DFT results

crystal & symmetry & case & functional & remark & result & observed \\
\hline
Ni$_2$YbGe$_2$ & I4/mmm, #139 & +3% [001] uniaxial strain, lateral dimensions fixed & r2SCAN+rVV10 & - & near-Fermi-level density of states (DOS, window half-width ≈ 0.2 eV) 0.612 states/eV per atom; strain energy 7.280 meV/atom; uniaxial normal stress (compression negative) 4.757 GPa & - \\
Zn$_4$Rh$_4$MgLi$_3$ & Cm, #8 & - & r2SCAN+SOC & - & atomic volume 13 Å³/atom & - \\
In$_4$HgSb$_4$Te & R3m, #160 & - & MACE-MPA-0 (machine-learned potential) & - & lowest zone-center optical phonon frequency (negative if imaginary) 18.72 1/cm & - \\
Zn$_2$CaO$_3$ & P3m1, #156 & - & MACE-MPA-0+D3(BJ) (machine-learned potential) & - & atomic volume 14 Å³/atom & - \\
WHf$_3$O$_8$ & P$\bar{4}$m2, #115 & - & optB88-vdW & - & near-Fermi-level density of states (DOS, window half-width ≈ 0.4 eV) 0.322 states/eV per atom & - \\
Ga$_3$Co$_4$Ni & P4/mmm, #123 & - & DFT-PBEsol & - & near-Fermi-level density of states (DOS, window half-width ≈ 0.2 eV) 0.794 states/eV per atom; near-E$_F$ spin polarization -45.66 %; largest local spin magnetic moment μ$_{spin}$ 0.907 μ_B & - \\
Fe$_3$C$_2$ & Cmcm, #63 & - & optPBE-vdW & - & near-Fermi-level density of states (DOS, window half-width ≈ 0.2 eV) 0.658 states/eV per atom; near-E$_F$ spin polarization -54.46 %; largest local spin magnetic moment μ$_{spin}$ 1.649 μ_B & - \\
Ag$_2$MgF$_8$ & I422, #97 & - & DFT-HSE06 & - & ΔH$_f$ -1.7 eV per atom & - \\
PuFe3B2 & P6/mmm & - & PBEsol+SOC & doubtful & near-Fermi-level density of states (DOS, window half-width ≈ 0.2 eV) 1.546 states/eV per atom; largest local spin magnetic moment μ$_{spin}$ 0.014 μ_B & - \\
ordered AgSnSi$_{0.5}$Ge$_{0.5}$Se$_4$ & C2, #5 & -1% (010) biaxial strain & DFT-PBEsol & - & atomic volume 28 Å³/atom & - \\
ZrAgCu$_2$LiSe$_4$ & P$\bar{4}$2m, #111 & sheared by +4.5% between the [001] and [100] axes & DD-RSH-CAM & - & calculated minimum direct energy gap 3.273 eV & - \\
RbRhS2 & R3m & - & DFT-r2SCAN & - & atomic volume 21 Å³/atom & - \\
cubic potassium niobate & - & uniaxially strained by +3% along [001] & WC & - & threshold energy for strong absorption (10 per micrometer) 2.339 eV; reflectance R at λ = 589 nm 26.90 %; 589 nm refractive index 3.154; k at 589 nm 0.055; 193 nm refractive index 1.720; k at 193 nm 0.550 & unstrained KNbO3 (Amm2): refractive index 2.2 (single crystal, at 633 nm) \\
UBi2 & Pnma & - & DFT-HSE06 & - & magnetization M 0.8 Bohr magnetons per atom & - \\
Al$_2$InNSb$_2$ & Cm, #8 & - & DFT-r2SCAN & - & near-Fermi-level density of states (DOS, window half-width ≈ 0.2 eV) 0.224 states/eV per atom & - \\
Pt$_4$Mg$_2$B & Cmmm, #65 & -3% (001) biaxial strain & r2SCAN+SOC & - & near-Fermi-level density of states (DOS, window half-width ≈ 0.2 eV) 0.281 states/eV per atom & - \\
Au7Ni3 & C2/m & - & EAM (force field) & - & bulk modulus K 160 GPa & - \\
SnY$_2$Te$_4$ & Cm, #8 & at 0.5 GPa & DFT-HSE06 & - & calculated minimum direct energy gap 1.223 eV; hole effective mass (harmonic mean over directions) 0.736 m0 & - \\
AlMn$_4$C$_2$As & P$\bar{6}$m2, #187 & spin polarisation off & r2SCAN+rVV10 & - & atomic volume 11 Å³/atom & - \\
GaCu$_2$AuLu$_4$ & R$\bar{3}$m, #166 & at the lattice parameters of Sc$_4$AuCu$_2$Ga & r2SCAN+SOC & - & near-Fermi-level density of states (DOS, window half-width ≈ 0.2 eV) 0.526 states/eV per atom & - \\
Pt$_3$NiSi$_8$ & Pm$\bar{3}$m, #221 & -1.2% (110) biaxial strain & DFT-PBEsol & - & reflectance R at λ = 589 nm 44.43 %; k at 193 nm 2.279 & - \\
Ba3Sr5Mg & Imm2 & - & PET-OMat-S (machine-learned potential) & - & atomic volume 53 Å³/atom & - \\
Ni$_3$Pd$_2$Co$_3$ & P3m1, #156 & - & DFT-r2SCAN & - & magnetization M 1.1 Bohr magnetons per atom & - \\
IrLa$_2$O$_5$ & I4/m, #87 & at 7.5 GPa & DFT-r2SCAN & - & atomic volume 14 Å³/atom & - \\